Simulation summary

At the G₀W₀@r2SCAN level, cubic SnNb3 shows a hot-electron lifetime at 2 eV (G0W0) of 8.1 fs, a G0W0 electron inelastic scattering length at 2 eV of 4.4 nm, a G0W0 electron inelastic scattering length at 5 eV of 0.7 nm, a τh at 2 eV (G₀W₀) of 3.7 fs and an inelastic mean free path (IMFP) of 2 eV holes from G₀W₀ of 0.95 nm.
At the G₀W₀@r2SCAN level, B2 AlRu shows a hot-electron lifetime at 2 eV (G0W0) of 6.7 fs, a G0W0 electron inelastic scattering length at 2 eV of 3.5 nm, a G0W0 electron inelastic scattering length at 5 eV of 2.2 nm, a τh at 2 eV (G₀W₀) of 2.1 fs and an inelastic mean free path (IMFP) of 2 eV holes from G₀W₀ of 0.7 nm.